Simulation summary

Within HSE06 on r2SCAN+rVV10 geometries, cerium-doped Hf0.25Zr0.75O2, monoclinic P21/c polymorph, 3.12% cation-site doping (fully relaxed, single Zr24Hf7CeO64 SQS) (remark: not checked against measurements) is found to have an energy relative to the polar Pca21 phase of -57.4 meV per formula unit.

Sc,Ta:HfO2, orthorhombic Pbcn, 3.12% Sc + 3.12% Ta on cation sites (fully relaxed, single Hf30ScTaO64 SQS) was studied in r2SCAN (remark: not checked against measurements), where its energy relative to the polar Pca21 phase equals 13.8 meV per formula unit.

Within r2SCAN, P21/c HfO2 with 12.5% of the cations replaced by Sc and 12.5% by Ta (fully relaxed, single Hf24Sc4Ta4O64 SQS) (remark: not checked against measurements) is found to have an energy relative to the polar Pca21 phase of -61.1 meV per formula unit.

t-HfO2:Lu (P42/nmc) with 6.25% Lu on the cation sublattice and 1.56% charge-compensating V_O on the O sublattice (fully relaxed, single Hf30Lu2O63 SQS) was studied in r2SCAN (remark: the same calculation in r2SCAN+rVV10 missed its lab check; the tetragonal cell has distorted in this method), where its energy relative to the polar Pca21 phase equals 48.0 meV per formula unit.

Within r2SCAN+rVV10, monoclinic (P21/c) HfO2 with Al on 6.25% and Ce on 3.12% of cation sites and compensating vacancies on 1.56% of O sites (fully relaxed, single Hf29Al2CeO63 SQS) (remark: not checked against measurements) is found to have an energy relative to the polar Pca21 phase of -31.5 meV per formula unit.

antipolar Pbca Hf0.5Zr0.5O2 co-doped with 12.5% Nb on the cation sublattice and 6.25% N on the anion sublattice (fully relaxed, single Hf14Zr14Nb4O60N4 SQS) was studied in LDA (remark: not checked against measurements), where its energy relative to the polar Pca21 phase equals -7.0 meV per formula unit.

Within r2SCAN+rVV10, Hf0.5Zr0.5O2:Ca (3.12 cat%) in the monoclinic P21/c phase with compensating V_O on 1.56% of sites (fully relaxed, single Zr16Hf15CaO63 SQS) (remark: not checked against measurements) is found to have an energy relative to the polar Pca21 phase of -32.0 meV per formula unit.

antipolar orthorhombic (Pbca) Hf0.5Zr0.5O2 with Sc on 12.5% of the cation sites and compensating vacancies on 3.12% of the O sites (stress-free, one quasi-random Hf14Zr14Sc4O62 cell) was studied in r2SCAN+rVV10 (remark: not checked against measurements), where its energy relative to the polar Pca21 phase equals -6.2 meV per formula unit.

Within r2SCAN+rVV10, monoclinic (P21/c) HfO2 with Ca on 3.12% of the cation sites, compensating vacancies on 1.56% of the O sites and uncompensated vacancies on 1.56% of the O sites (stress-free, one quasi-random Hf31CaO62 cell) (remark: not checked against measurements) is found to have an energy relative to the polar Pca21 phase of -32.0 meV per formula unit.

germanium-doped Hf0.5Zr0.5O2, monoclinic P21/c polymorph, 3.12% cation-site doping (fully relaxed, single Zr16Hf15GeO64 SQS) was studied in r2SCAN+rVV10 (remark: not checked against measurements), where its energy relative to the polar Pca21 phase equals -35.4 meV per formula unit.

ZrO2 in the antipolar Pbca structure, dual-substituted on the cation sublattice with 3.12% In and 3.12% Ta (fully relaxed, single Zr30InTaO64 SQS) was studied in PBEsol (remark: not checked against measurements), where its energy relative to the polar Pca21 phase equals -11.7 meV per formula unit.

Within r2SCAN, carbon-doped ZrO2, monoclinic P21/c polymorph, 6.25% cation-site doping (fully relaxed, single Zr30C2O64 SQS) (remark: not checked against measurements) is found to have an energy relative to the polar Pca21 phase of -52.7 meV per formula unit.

Within HSE06 on r2SCAN+rVV10 geometries, ZrO2:Er (6.25 cat%) in the monoclinic P21/c phase with compensating V_O on 1.56% of sites (fully relaxed, single Zr30Er2O63 SQS) (remark: not checked against measurements) is found to have an energy relative to the polar Pca21 phase of -57.5 meV per formula unit.

non-polar orthorhombic (Pbcn) Hf0.5Zr0.5O2 with Ti on 12.5% of the cation sites (stress-free, one quasi-random Hf14Zr14Ti4O64 cell) was studied in HSE06 on r2SCAN+rVV10 geometries (remark: not checked against measurements), where its energy relative to the polar Pca21 phase equals -21.2 meV per formula unit.

Within LDA, monoclinic (P21/c) ZrO2 with Cd on 3.12% of the cation sites and compensating vacancies on 1.56% of the O sites (stress-free, one quasi-random Zr31CdO63 cell) (remark: not checked against measurements) is found to have an energy relative to the polar Pca21 phase of -37.5 meV per formula unit.

non-polar orthorhombic (Pbcn) HfO2 with La on 6.25% of the cation sites and Ta on 6.25% of the cation sites (stress-free, one quasi-random Hf28La2Ta2O64 cell) was studied in PBEsol (remark: not checked against measurements), where its energy relative to the polar Pca21 phase equals 47.8 meV per formula unit.